Simulation summary

[r2SCAN] Al2 Pt1 in Fm-3m, cubic, fluorite structure, hydrostatically compressed to 4 GPa then sheared on (001) along [110], all other stresses relaxed, zero strain and stress at the pressurized state (remark: past the first instability in r2SCAN): relative change in shear-plane spacing at 31.5% shear strain = -12.0 %, relative change in shear-plane spacing at 35% shear strain = -14.7 %
[r2SCAN] In1 P1 in F-43m, cubic, ordered alloy formed by replacing 1 out of every 8 In atoms with Mg, charge-neutral In7MgP8 cell with F-43m symmetry, sheared on the (111) plane in the [11-2] direction, remaining stresses relaxed to zero: relative change in shear-plane spacing at 1.4% shear strain = 0.0 %, relative change in shear-plane spacing at 3.5% shear strain = 0.0 %, relative change in shear-plane spacing at 7% shear strain = -0.1 %, relative change in shear-plane spacing at 10.5% shear strain = -0.2 %, relative change in shear-plane spacing at 14% shear strain = -0.4 %, relative change in shear-plane spacing at 17.5% shear strain = -0.6 %